DFT results

With PBEsol, we obtain for the (10-10) surface of MnPdTe2 (P-3m1) (10.7 Å film) a surface energy of 0.55 J/m². Calculations on the (100) surface of Sc3AlN4 (I4/mmm) (11.0 Å film) with LDA (remark: doubtful: it includes the strain energy of another functional's geometry) yield a surface energy of 1.43 J/m². With revTPSS, we obtain for the (10-10) surface of Al2InN3 (P-3m1) (13.1 Å film) (remark: doubtful: it includes the strain energy of another functional's geometry) a surface energy of 3.09 J/m². With PBEsol, we obtain for the (001) face of body-centered tetragonal In (13.6 Å thin film) (remark: doubtful: the k-mesh, or the interpolation on it, may be too coarse) a surface energy of 0.49 J/m². In experiments on In (I4/mmm), the mean surface energy is 0.674 J/m² (high temperature, near melting point). With PBE, we obtain for the (010) face of double perovskite LiLa2RuO6 (5.8 Å thin film) (remark: not the ground state) a surface energy of 1.03 J/m². Calculations on the (001) face of monoclinic ZrO2 (5.2 Å thin film) with PET-OMat-S (machine-learned potential) yield a surface energy of 1.07 J/m². In the lab, ZrO2 (monoclinic, P21/c) shows a mean surface energy of 3.4 J/m² (surface enthalpy, anhydrous surface, averaged over facets, calorimetry on nanoparticles). Calculations on the (010) face of Li1 O4 Ti2 (Imm2, No. 44) (6.0 Å thin film) with PBEsol yield a surface energy of 0.87 J/m². With optB88-vdW, we obtain for the (001) face of B1 NbC (11.1 Å thin film) (remark: doubtful: it includes the strain energy of another functional's geometry) a surface energy of 1.73 J/m². In the lab, NbC (Fm-3m) shows a mean surface energy of 2.35 J/m². With LDA, we obtain for the (11-20) face of Ni1 Se1 Te1 (P3m1, No. 156) (3.7 Å thin film) (remark: doubtful: it includes the strain energy of another functional's geometry) a surface energy of 0.75 J/m². Calculations on the (001) face of alpha-MgH2 (6.0 Å thin film) with rev-vdW-DF2 (remark: doubtful: it includes the strain energy of another functional's geometry) yield a surface energy of 0.76 J/m². Calculations on the (11-20) face of wurtzite CdS (8.4 Å thin film) with MACE-MPA-0 (machine-learned potential) yield a surface energy of 0.28 J/m². With RPBE, we obtain for the (010) face of scotlandite (PbSO3) (5.3 Å thin film) (remark: doubtful: it includes the strain energy of another functional's geometry) a surface energy of 0.25 J/m². Calculations on the (100) face of chalcostibite CuSbS2 (9.2 Å thin film) with r²SCAN+D3(BJ) (remark: doubtful: it includes the strain energy of another functional's geometry) yield a surface energy of 0.61 J/m². With LDA, we obtain for the (010) face of Hf1 O4 Ti1 (Pc, No. 7) (9.8 Å thin film) a surface energy of 1.29 J/m². Calculations on the (100) face of B2 Fe1 Ni1 (Pmn2_1, No. 31) (9.2 Å thin film) with LDA (remark: doubtful: it includes the strain energy of another functional's geometry) yield a surface energy of 3.66 J/m². Calculations on the (010) face of Ge2 Ta1 Ti1 (Amm2, No. 38) (6.0 Å thin film) with PBEsol yield a surface energy of 1.84 J/m².